Computed values

[optB86b-vdW on r2SCAN geometries] Ta4N5 (space group I4/m), dissolved In, rich limits set by the pure elements or spontaneous vacancies, ignoring other compounds (remark: not checked against measurements; this route is in doubt): equilibrium activation energy of diffusion as an interstitial, from its most stable site (Ta-rich) = 5.14 eV, equilibrium activation energy of diffusion as an interstitial, from its most stable site (N-rich) = 6.83 eV